Calculated properties

Task: estimate the r2SCAN meta-GGA result for Ni2Se4Si [No. 227].
Answer: cell volume per atom 18.8 Å³ per atom

Q: What does r2SCAN meta-GGA give for LaScSe3 [No. 11]?
A: The cell volume per atom is 27.4 Å³ per atom.

Q: What does optPBE-vdW give for Al5Co4Mo [No. 123] (+2.4% isotropic strain within the (001) plane)?
A: The cell volume per atom is 12.7 Å³ per atom.

Task: estimate the Stillinger-Weber (force field) result for CdHg7S6Se2 [No. 156].
Answer: cell volume per atom 25.8 Å³ per atom